ThRuSi₃ (thorium ruthenium silicide) (I4mm, #107), neutral missing silicon atom (V_{Si}) (5-fold site), 25-site supercell by r²SCAN → avg. 1NN radial relaxation around the defect (+ outward, − inward) 0.150 Å, maximum atomic displacement in the host lattice 0.233 Å
AuCu₅ intermetallic (Cmmm, #65) by r²SCAN+SOC → near-Fermi-level density of states (DOS, window half-width ≈ 0.4 eV) 0.280 states/eV per atom